Calculated properties

Calculations on a neutral Ge-on-Sn antisite (site 1 of 2) in SnSi2Ge3 in Pmm2 (24-atom cell, from the pure elements) with SOGGA11 (remark: doubtful: it includes the strain energy of another functional's geometry) yield an energy of formation of -0.21 eV.

With r²SCAN, we obtain for a neutral W-on-Ta antisite (next to 9 Ta and 5 W) in Ta4W3 in I4/mmm (35-atom cell) a density of states within about 0.4 eV of the Fermi energy of 0.778 states/eV per atom.

Calculations on a Sc-on-Ca substitution (Sc_Ca) in Ca2YPt9 in No. 12 (1 in 6) with HSEsol yield a density of states within about 0.4 eV of the Fermi energy of 0.514 states/eV per atom.

Calculations on the neutral Ag self-interstitial (Ag_i) in Fr2AgAuCl6 in No. 139 (30-atom cell) with r²SCAN (remark: doubtful) yield a total spin magnetic moment of the cell of 1 μ_B and a maximum site-projected spin moment of 0.297 μ_B.

With MACE-MPA-0+D3(BJ) (machine-learned potential), we obtain for a neutral Pt-on-Zr antisite in Zr2PtS6 in P-3m1 (36-atom cell, from the pure elements) an energy of formation of 4.65 eV.

With SOGGA, we obtain for Sr2BiF2 in No. 139 (remark: doubtful: it includes the strain energy of another functional's geometry) an E_form of -2.68 eV/atom.

Calculations on a (11-20)-cut slab of IrCu3Al6 (about 8 Å thick, with Ti for the outermost Al) with r²SCAN (remark: doubtful) yield a work function of 3.92 eV.

With GGA-PBEsol, we obtain for the (001) face of potassium antimony hexafluoride in No. 225 (9.0 Å film) a calculated smallest direct gap of 5.409 eV.

Calculations on a neutral Sc vacancy (V_Sc) (14-fold site) in Y2Sc2O in No. 123 (30-atom cell) with r²SCAN+rVV10 yield a density of states within about 0.4 eV of the Fermi energy of 1.126 states/eV per atom.

Calculations on a F-on-O substitution (F_O) (3-fold site) in K2Li2RhO4 in No. 12 (1 in 16) with MS1 yield a total spin magnetic moment of the cell of 3 μ_B and a maximum site-projected spin moment of 0.582 μ_B.

Calculations on the (001) surface of Ti5TaRu6 in Immm (6.5 Å film) with r²SCAN+SOC (remark: doubtful) yield a density of states within about 0.2 eV of the Fermi energy of 0.675 states/eV per atom.

Calculations on the (10-10) surface of ZrPtSi in P63mc (3.6 Å film) with HSE (remark: doubtful: it includes the strain energy of another functional's geometry) yield a surface formation energy of 2.28 J m⁻².

Calculations on YNi2Ge in P63/mmc with SOGGA yield a density of states within about 0.2 eV of the Fermi energy of 0.656 states/eV per atom.

Calculations on PdAu3Al in C2/m with OFR2 yield a density of states within about 0.4 eV of the Fermi energy of 0.307 states/eV per atom.

With TASK, we obtain for K2LaO6At in No. 225 a m_e* of 0.42 m_0.

With GGA-PBEsol, we obtain for Ag8SiGe3S12 in No. 1 a m_e* of 0.18 m_0.

With optB86b-vdW, we obtain for a Cd-on-Al substitution (Cd_Al) in AlSBr in No. 12 (1 in 12) (remark: doubtful: it includes the strain energy of another functional's geometry) an energy of substitution of 2.85 eV.

Calculations on a Cd-on-Al substitution (Cd_Al) in CoAl2 in No. 123 (1 in 16) with WC yield a density of states within about 0.4 eV of the Fermi energy of 0.445 states/eV per atom.

With PBEsol+DMFT, we obtain for Ba2Mn2As2O in No. 12 a largest long-lived d-shell local moment in the paramagnetic state of 4.667 μ_B and a maximum equal-time d-shell moment of 4.705 μ_B.

Calculations on the (110) face of Ir3Se2Te4 in No. 12 (7.7 Å film) with r²SCAN yield a work function of 5.17 eV.

With r²SCAN, we obtain for a neutral In vacancy (13-fold site) in Ag4CuIn in Cm (36-atom cell) an average displacement of first-nearest-neighbor atoms away from the defect site of -0.086 angstrom and a max. displacement of host atoms of 0.267 angstrom.

With HSE, we obtain for Fe5Pt2PdNi2 in No. 47 (remark: doubtful: the cells may be in different spin or electronic states, so their differences needn't come from the stated change) a density of states within about 0.2 eV of the Fermi energy of 0.367 states/eV per atom, an electron spin polarization in an energy window around E_F of -45.88 % and a maximum site-projected spin moment of 3.431 μ_B.

With r²SCAN+D3(BJ)-ATM, we obtain for a neutral I vacancy (3-fold site) in Zn3PBrI2 in Pm (28-atom cell) a total spin magnetic moment of the cell of 1 μ_B and a maximum site-projected spin moment of 0.090 μ_B.

Calculations on Be2Si2P3As in No. 5 with HSE yield a calculated largest spacing between adjacent energy levels near the Fermi level of 1.649 eV and a calculated gap between the highest occupied and lowest unoccupied levels of 1.649 eV.